Computed values

With HSE06 (partly with r²SCAN force constants) + T-matrix and Boltzmann transport, we obtain for Pt on Si's site in 3C-SiC (F-43m) (charge +2, no free-carrier scattering, 1e20 defects/cm³) (remark: the same calculation in r2SCAN missed its lab check on dopants that give free carriers; from a small supercell, whose images affect the defect strongly) a LTC at 300 K with the defect modelled solely by its mass difference ΔM of 177 W/(m K).